We ran ωB97M-V/SMD//B3LYP-D4 on the aqueous-phase reaction of H2O with Si(SiH3)(OH)2-SiH3 (Si cluster model) that breaks the Si-Si bond (1 M etchant, no further explicit water, direct path not via an adduct) (remark: this method missed its lab check) and found that its electronic part (gas phase) of the Gibbs activation barrier at 25 °C is 129.5 kJ/mol, its continuum solvation term of the activation Gibbs energy ΔG‡ at 25 °C is -26.5 kJ/mol, its zero-point energy contribution to the Gibbs free energy of activation at 25 °C is 5.8 kJ/mol, its thermal enthalpy term in the activation free energy at 25 °C is -3.2 kJ/mol and its entropic barrier −TΔS‡ at 25 °C is 29.3 kJ/mol.
We ran ωB97M-V/SMD//B3LYP-D4 on the aqueous cleavage of the Si-O bond of Si(OH)3-OC2H5 (a cluster model of deposited SiO2) by water (helped by H3PO4) (associative pathway, 3 additional explicit waters, etchant concentration 1 mol/L) (remark: this method missed its lab check) and found that its electronic part (gas phase) of the Gibbs activation barrier at 25 °C is -51.8 kJ/mol, its continuum solvation term of the activation Gibbs energy ΔG‡ at 25 °C is 46.5 kJ/mol, its zero-point energy contribution to the Gibbs free energy of activation at 25 °C is 8.0 kJ/mol, its thermal enthalpy term in the activation free energy at 25 °C is -5.8 kJ/mol and its entropic barrier −TΔS‡ at 25 °C is 69.3 kJ/mol.
When the oxidative attack of H2O2 on the Si–Si bond of Si(SiH3)(OH)2–SiH3 (a cluster representing silicon) in water (with 2 extra water molecules treated explicitly, 1 mol L⁻¹ etchant, oxidation via a multistep mechanism) is calculated with ωB97M-V/SMD//B3LYP-D4 (remark: this method missed its lab check), the electronic part (gas phase) of the Gibbs activation barrier at 25 °C is 15.0 kJ/mol, the continuum solvation term of the activation Gibbs energy ΔG‡ at 25 °C is 15.0 kJ/mol, the zero-point energy contribution to the Gibbs free energy of activation at 25 °C is 2.5 kJ/mol, the thermal enthalpy term in the activation free energy at 25 °C is -1.6 kJ/mol and the entropic barrier −TΔS‡ at 25 °C is 53.7 kJ/mol.
We ran ωB97M-V/SMD//B3LYP-D4 on the neutral aqueous hydrolysis of Si(SiH3)3-H (a molecular model of silicon) at the Si–H bond (associative pathway in pure water, 4 extra explicit H2O) (remark: this method missed its lab check) and found that its electronic part (gas phase) of the Gibbs activation barrier at 25 °C is 112.3 kJ/mol, its continuum solvation term of the activation Gibbs energy ΔG‡ at 25 °C is -27.8 kJ/mol, its zero-point energy contribution to the Gibbs free energy of activation at 25 °C is -9.7 kJ/mol, its thermal enthalpy term in the activation free energy at 25 °C is -3.1 kJ/mol and its entropic barrier −TΔS‡ at 25 °C is 56.1 kJ/mol.
We ran ωB97M-V/SMD//B3LYP-D4 on the reaction Ti(OH)3-OTi(OH)3 + HO2⁻ (aq, Ti-O cleavage, anion O-O bond kept, TiO2 cluster model) (3 added explicit waters, c(etchant) = 1 mol/L, via initial addition of the new group to the metal) (remark: this method missed its lab check; the metal has fewer neighbors than in many solids, so may react far more easily than its film; the metal may hold too few waters; ωB97M-V's barriers on metals are below measured ones; forms with a further bridge, which can be much lower, were left out) and found that its electronic part (gas phase) of the Gibbs activation barrier at 25 °C is 93.9 kJ/mol, its continuum solvation term of the activation Gibbs energy ΔG‡ at 25 °C is -53.7 kJ/mol, its zero-point energy contribution to the Gibbs free energy of activation at 25 °C is -5.5 kJ/mol, its thermal enthalpy term in the activation free energy at 25 °C is 1.2 kJ/mol and its entropic barrier −TΔS‡ at 25 °C is -2.3 kJ/mol.
We ran ωB97M-V/SMD//B3LYP-D4 on H3O⁺-mediated Ge–O bond hydrolysis in Ge(OH)3–OGe(OH)3 (GeO2 cluster model) in aqueous solution (associative pathway, 4 additional explicit waters, etchant concentration 1 mol/L) (remark: this method missed its lab check; probably too high, as the hydronium must stay beside the bond) and found that its electronic part (gas phase) of the Gibbs activation barrier at 25 °C is -75.1 kJ/mol, its continuum solvation term of the activation Gibbs energy ΔG‡ at 25 °C is 35.4 kJ/mol, its zero-point energy contribution to the Gibbs free energy of activation at 25 °C is 17.9 kJ/mol, its thermal enthalpy term in the activation free energy at 25 °C is -7.9 kJ/mol and its entropic barrier −TΔS‡ at 25 °C is 73.9 kJ/mol.
When H3PO4-mediated Si–O bond hydrolysis in Si(OSiH3)2(OH)–OH (SiO2 cluster model) in water (associative pathway, 3 additional explicit waters, etchant concentration 1 mol/L) is calculated with ωB97M-V/SMD//B3LYP-D4 (remark: this method missed its lab check), the electronic part (gas phase) of the Gibbs activation barrier at 25 °C is -16.8 kJ/mol, the continuum solvation term of the activation Gibbs energy ΔG‡ at 25 °C is 35.5 kJ/mol, the zero-point energy contribution to the Gibbs free energy of activation at 25 °C is 1.3 kJ/mol, the thermal enthalpy term in the activation free energy at 25 °C is -2.0 kJ/mol and the entropic barrier −TΔS‡ at 25 °C is 62.6 kJ/mol.
When the F⁻-mediated oxidation of the Si-Si linkage of cluster SiF3-SiH3 (silicon model) by H2O2 in H2O (microsolvated by 3 additional waters, 1 M etchant with its components preassociated, oxidation via a stepwise route) is calculated with ωB97M-V/SMD//B3LYP-D4 (remark: this method missed its lab check), the electronic part (gas phase) of the Gibbs activation barrier at 25 °C is 114.6 kJ/mol, the continuum solvation term of the activation Gibbs energy ΔG‡ at 25 °C is -59.2 kJ/mol, the zero-point energy contribution to the Gibbs free energy of activation at 25 °C is -3.7 kJ/mol, the thermal enthalpy term in the activation free energy at 25 °C is -7.1 kJ/mol and the entropic barrier −TΔS‡ at 25 °C is 17.8 kJ/mol.
When the Sc-N bond-breaking step in wet etching of ScN (modeled by the ScF2(H2O)-NHSc(OH)2(H2O) cluster) by liquid water (3 extra explicit H2O, pure water, hydrolysis reaction) is calculated with ωB97M-V/SMD//B3LYP-D4 (remark: this method missed its lab check; the metal has fewer neighbors than in many solids, so may react far more easily than its film; the metal may hold too few waters; ωB97M-V's barriers on metals are below measured ones; forms with a further bridge, which can be much lower, were left out), the electronic part (gas phase) of the Gibbs activation barrier at 25 °C is 90.9 kJ/mol, the continuum solvation term of the activation Gibbs energy ΔG‡ at 25 °C is -38.1 kJ/mol, the zero-point energy contribution to the Gibbs free energy of activation at 25 °C is -6.7 kJ/mol, the thermal enthalpy term in the activation free energy at 25 °C is 0.3 kJ/mol and the entropic barrier −TΔS‡ at 25 °C is -1.4 kJ/mol.
When the aqueous cleavage of the Hf-O bond of Hf(OH)3-OHf(OH)3 (a cluster model of HfO2) by HF2⁻ with NH4⁺ (3 further explicit waters, etchant at 1 mol/L, its parts already together, a path on which the metal first binds the new group) is calculated with ωB97M-V/SMD//B3LYP-D4 (remark: this method missed its lab check; the metal has fewer neighbors than in many solids, so may react far more easily than its film; the metal may hold too few waters; ωB97M-V's barriers on metals are below measured ones; forms with a further bridge, which can be much lower, were left out), the electronic part (gas phase) of the Gibbs activation barrier at 25 °C is 54.0 kJ/mol, the continuum solvation term of the activation Gibbs energy ΔG‡ at 25 °C is -11.5 kJ/mol, the zero-point energy contribution to the Gibbs free energy of activation at 25 °C is 2.6 kJ/mol, the thermal enthalpy term in the activation free energy at 25 °C is -5.5 kJ/mol and the entropic barrier −TΔS‡ at 25 °C is 13.1 kJ/mol.
We ran ωB97M-V/SMD//B3LYP-D4 on In–As bond cleavage in In(OH)2(H2O)-AsH2 (a cluster model of InAs) by OH⁻ in aqueous solution (1 M etchant, no further explicit water, hydrolysis) (remark: this method missed its lab check; the metal has fewer neighbors than in many solids, so may react far more easily than its film; the metal may hold too few waters; with so few waters the barrier may be far off; ωB97M-V's barriers on metals are below measured ones) and found that its electronic part (gas phase) of the Gibbs activation barrier at 25 °C is 90.2 kJ/mol, its continuum solvation term of the activation Gibbs energy ΔG‡ at 25 °C is 20.6 kJ/mol, its zero-point energy contribution to the Gibbs free energy of activation at 25 °C is -5.9 kJ/mol, its thermal enthalpy term in the activation free energy at 25 °C is -0.8 kJ/mol and its entropic barrier −TΔS‡ at 25 °C is 0.7 kJ/mol.
We ran ωB97M-V/SMD//B3LYP-D4 on the oxidation of the Si–Ge bond in Si(OH)3-GeH3 (a cluster model of SiGe) by aqueous H2O2 in the presence of HCl (microsolvated by 3 additional waters, 1 M etchant with its components preassociated, oxidation via a stepwise route) (remark: this method missed its lab check; ωB97M-V's barriers for Ge and SiGe are far above those from measured etch rates) and found that its electronic part (gas phase) of the Gibbs activation barrier at 25 °C is -19.1 kJ/mol, its continuum solvation term of the activation Gibbs energy ΔG‡ at 25 °C is 52.7 kJ/mol, its zero-point energy contribution to the Gibbs free energy of activation at 25 °C is 3.9 kJ/mol, its thermal enthalpy term in the activation free energy at 25 °C is -2.7 kJ/mol and its entropic barrier −TΔS‡ at 25 °C is 59.4 kJ/mol.
When aqueous-phase scission of the silicon–oxygen bond in Si(OH)F2-OSiH3 (a molecular model for SiO2) by H3PO4 (1 further explicit water, etchant at 1 mol/L, associative path) is calculated with ωB97M-V/SMD//B3LYP-D4 (remark: this method missed its lab check), the electronic part (gas phase) of the Gibbs activation barrier at 25 °C is 23.4 kJ/mol, the continuum solvation term of the activation Gibbs energy ΔG‡ at 25 °C is -35.9 kJ/mol, the zero-point energy contribution to the Gibbs free energy of activation at 25 °C is 10.2 kJ/mol, the thermal enthalpy term in the activation free energy at 25 °C is -2.0 kJ/mol and the entropic barrier −TΔS‡ at 25 °C is 57.1 kJ/mol.
We ran ωB97M-V/SMD//B3LYP-D4 on Ge–Si bond cleavage in Ge(SiH3)(OH)F-SiH3 (a cluster model of SiGe) by HF2⁻ in aqueous solution (associative pathway, 3 additional explicit waters, etchant concentration 1 mol/L) (remark: this method missed its lab check; ωB97M-V's barriers for Ge and SiGe are far above those from measured etch rates) and found that its electronic part (gas phase) of the Gibbs activation barrier at 25 °C is 30.0 kJ/mol, its continuum solvation term of the activation Gibbs energy ΔG‡ at 25 °C is 70.6 kJ/mol, its zero-point energy contribution to the Gibbs free energy of activation at 25 °C is -9.7 kJ/mol, its thermal enthalpy term in the activation free energy at 25 °C is 0.7 kJ/mol and its entropic barrier −TΔS‡ at 25 °C is 51.8 kJ/mol.
When the Al-N bond-breaking step in wet etching of AlN (modeled by the AlCl2(H2O)-NHAl(OH)2(H2O) cluster) by liquid water (3 extra explicit H2O, pure water, hydrolysis reaction) is calculated with ωB97M-V/SMD//B3LYP-D4 (remark: this method missed its lab check; the metal has fewer neighbors than in many solids, so may react far more easily than its film; the metal may hold too few waters; ωB97M-V's barriers on metals are below measured ones; forms with a further bridge, which can be much lower, were left out), the electronic part (gas phase) of the Gibbs activation barrier at 25 °C is 89.0 kJ/mol, the continuum solvation term of the activation Gibbs energy ΔG‡ at 25 °C is -18.1 kJ/mol, the zero-point energy contribution to the Gibbs free energy of activation at 25 °C is -8.4 kJ/mol, the thermal enthalpy term in the activation free energy at 25 °C is 0.0 kJ/mol and the entropic barrier −TΔS‡ at 25 °C is -0.3 kJ/mol.
When the Si-O bond-breaking step in wet etching of SiO2 (modeled by the Si(OH)2F-OSi(OH)3 cluster) by liquid water (1 extra explicit H2O, pure water, associative mechanism) is calculated with ωB97M-V/SMD//B3LYP-D4 (remark: this method missed its lab check), the electronic part (gas phase) of the Gibbs activation barrier at 25 °C is 8.6 kJ/mol, the continuum solvation term of the activation Gibbs energy ΔG‡ at 25 °C is 4.0 kJ/mol, the zero-point energy contribution to the Gibbs free energy of activation at 25 °C is 14.9 kJ/mol, the thermal enthalpy term in the activation free energy at 25 °C is -10.0 kJ/mol and the entropic barrier −TΔS‡ at 25 °C is 58.8 kJ/mol.
We ran ωB97M-V/SMD//B3LYP-D4 on Zr–O bond cleavage in Zr(OH)2F-OZr(OH)3 (a cluster model of ZrO2) by OH⁻ in aqueous solution (hydrolysis in 1 M etchant with 3 extra explicit solvent waters) (remark: this method missed its lab check; the metal has fewer neighbors than in many solids, so may react far more easily than its film; the metal may hold too few waters; ωB97M-V's barriers on metals are below measured ones; forms with a further bridge, which can be much lower, were left out) and found that its electronic part (gas phase) of the Gibbs activation barrier at 25 °C is 55.2 kJ/mol, its continuum solvation term of the activation Gibbs energy ΔG‡ at 25 °C is -11.3 kJ/mol, its zero-point energy contribution to the Gibbs free energy of activation at 25 °C is 3.9 kJ/mol, its thermal enthalpy term in the activation free energy at 25 °C is -3.9 kJ/mol and its entropic barrier −TΔS‡ at 25 °C is 7.6 kJ/mol.
When the aqueous cleavage of the Si-N bond of Si(OSi(OH)3)(OH)2-NHSiH3 (a cluster model of nitride with silica on it) by HF with H3PO4 (3 extra explicit H2O, [preassociated etchant] = 1 M, associative mechanism) is calculated with ωB97M-V/SMD//B3LYP-D4 (remark: this method missed its lab check; ωB97M-V's Si-N barriers are far below those from measured etch rates), the electronic part (gas phase) of the Gibbs activation barrier at 25 °C is -100.2 kJ/mol, the continuum solvation term of the activation Gibbs energy ΔG‡ at 25 °C is 39.6 kJ/mol, the zero-point energy contribution to the Gibbs free energy of activation at 25 °C is 19.6 kJ/mol, the thermal enthalpy term in the activation free energy at 25 °C is -6.2 kJ/mol and the entropic barrier −TΔS‡ at 25 °C is 71.3 kJ/mol.
When Al-N cleavage by HF(aq) in a model of AlN in alkali (cluster: [Al(OH)3-NH2]⁻) (3 added explicit waters, c(etchant) = 1 mol/L, via initial addition of the new group to the metal) is calculated with ωB97M-V/SMD//B3LYP-D4 (remark: this method missed its lab check; the metal has fewer neighbors than in many solids, so may react far more easily than its film; the metal may hold too few waters; ωB97M-V's barriers on metals are below measured ones), the electronic part (gas phase) of the Gibbs activation barrier at 25 °C is -14.9 kJ/mol, the continuum solvation term of the activation Gibbs energy ΔG‡ at 25 °C is 38.3 kJ/mol, the zero-point energy contribution to the Gibbs free energy of activation at 25 °C is -5.6 kJ/mol, the thermal enthalpy term in the activation free energy at 25 °C is 2.3 kJ/mol and the entropic barrier −TΔS‡ at 25 °C is -7.2 kJ/mol.
When aqueous oxidation of an edge Si(OH)F-Si linkage in an H-terminated 10-atom Si cluster that represents the (100) surface, by H2O2 in the presence of HF (microsolvated by 3 additional waters, 1 M etchant with its components preassociated, oxidation via a stepwise route) is calculated with ωB97M-V/SMD//B3LYP-D4 (remark: this method missed its lab check), the electronic part (gas phase) of the Gibbs activation barrier at 25 °C is -2.3 kJ/mol, the continuum solvation term of the activation Gibbs energy ΔG‡ at 25 °C is 9.8 kJ/mol, the zero-point energy contribution to the Gibbs free energy of activation at 25 °C is -1.0 kJ/mol, the thermal enthalpy term in the activation free energy at 25 °C is -1.3 kJ/mol and the entropic barrier −TΔS‡ at 25 °C is 58.1 kJ/mol.
When the aqueous cleavage of the Si-H bond of Si(SiH3)3-H (a cluster model of silicon) by OH⁻ (1 further explicit water, etchant at 1 mol/L, associative path) is calculated with ωB97M-V/SMD//B3LYP-D4 (remark: this method missed its lab check; with so few waters the barrier may be far off), the electronic part (gas phase) of the Gibbs activation barrier at 25 °C is -120.1 kJ/mol, the continuum solvation term of the activation Gibbs energy ΔG‡ at 25 °C is 127.2 kJ/mol, the zero-point energy contribution to the Gibbs free energy of activation at 25 °C is 0.5 kJ/mol, the thermal enthalpy term in the activation free energy at 25 °C is -0.1 kJ/mol and the entropic barrier −TΔS‡ at 25 °C is 42.3 kJ/mol.
We ran ωB97M-V/SMD//B3LYP-D4 on B-O bond cleavage in BF2-OSi(OH)3 (a borosilicate glass cluster model) by HF with H3O⁺ in aqueous solution (3 extra explicit H2O, [preassociated etchant] = 1 M, associative mechanism) (remark: this method missed its lab check; rough, as its top isn't a saddle) and found that its electronic part (gas phase) of the Gibbs activation barrier at 25 °C is 14.6 kJ/mol and its continuum solvation term of the activation Gibbs energy ΔG‡ at 25 °C is 67.2 kJ/mol.
We ran ωB97M-V/SMD//B3LYP-D4 on the Ge-Ge bond-breaking attack of NH2O⁻(aq) on the Ge(OH)3-GeH3 cluster model of germanium (associative pathway, 3 additional explicit waters, etchant concentration 1 mol/L) (remark: this method missed its lab check; ωB97M-V's barriers for Ge and SiGe are far above those from measured etch rates) and found that its electronic part (gas phase) of the Gibbs activation barrier at 25 °C is 65.5 kJ/mol, its continuum solvation term of the activation Gibbs energy ΔG‡ at 25 °C is 32.0 kJ/mol, its zero-point energy contribution to the Gibbs free energy of activation at 25 °C is -15.6 kJ/mol, its thermal enthalpy term in the activation free energy at 25 °C is -2.0 kJ/mol and its entropic barrier −TΔS‡ at 25 °C is 4.4 kJ/mol.
We ran ωB97M-V/SMD//B3LYP-D4 on the Ge-Se bond-breaking step in wet etching of GeSe (modeled by the GeH2(OH)-SeGeH3 cluster) by liquid water (neat H₂O, direct path not via an adduct, 3 added explicit H₂O) (remark: this method missed its lab check) and found that its electronic part (gas phase) of the Gibbs activation barrier at 25 °C is 55.0 kJ/mol, its continuum solvation term of the activation Gibbs energy ΔG‡ at 25 °C is -32.2 kJ/mol, its zero-point energy contribution to the Gibbs free energy of activation at 25 °C is 5.2 kJ/mol, its thermal enthalpy term in the activation free energy at 25 °C is -2.4 kJ/mol and its entropic barrier −TΔS‡ at 25 °C is 48.6 kJ/mol.